DFT results

Compound  Symmetry  Case  Functional  Remark  Result
reaction Ru(CH2CHCHCH2)(PhEt)* → Ru(cyclo[C(CHCH3)CHCHCHCHCH])(CH2CHCHCH2)* + H* on Ru(0001) precovered with 7.5 O per nm²  -  1.59 nm² cell, PhEt: ethylbenzene  harmonic transition-state theory on optB88-vdW//rev-vdW-DF2  the same calculation in rev-vdW-DF2 missed its lab check on clean surfaces' barriers; an adsorbate's ring lies on the surface, and has nearly left its metal; an adsorbed state may be short-lived; may be too fast, as any rise to the separated fragments isn't counted  log10(k_1/s⁻¹), forward step, T = 200 °C 9.3; log10(k_1/s⁻¹), forward step, T = 300 °C 9.9; log10(k_1/s⁻¹), forward step, T = 400 °C 10.3
HfO4Zr  Pc  substitutional Pt on the Hf site, polar orthorhombic phase, Hf and Zr in alternate (001) planes, charge -1, spin 1/2, about C1 symmetry, nucleus: Pt with 5 O at 2.02 to 2.20 Å, part of the defect and with the most spin  r2SCAN on HSE06 geometries  transition-metal guests' couplings missed their lab check; much of the isotropic part may be the PAW potential's error; the orbital term is left out, and may be large; in a test radical the isotropic part was over 25% off the all-electron value  isotropic ¹⁹⁵Pt hyperfine coupling constant A_iso 1999 MHz
fluorinated β-Ga2O3(010), with 11.6 F per nm²  -  ligand transfer F* + AlCl(CH3)2 → Cl* + AlF(CH3)2, which hands Cl to a top Ga atom (originally bonded to 3 F and 2 O), 1.37 nm² cell  HSE06-D3(BJ)//r2SCAN+rVV10  not checked against measurements; the surface is metastable, as it has a lower form  adsorption energy of the unreacted molecule (negative = exothermic) -2.27 eV; reaction energy before product desorption, relative to the separated reactants -2.16 eV
O vacancy with added F near the amorphous HfO2/amorphous SiO2 interface  -  1.5 Å into the amorphous SiO2 from interface 1  HSE06  one site in one model  total spin moment in charge state 0 1 μB; length of the shortest bond formed by the F atom, with Si, charge state 0 1.620 angstrom; IAO atomic charge of F for the defect in charge state 0 -0.49 e; peak single-atom spin from Hirshfeld population analysis, on Hf, in the 0 charge state 0.42 μB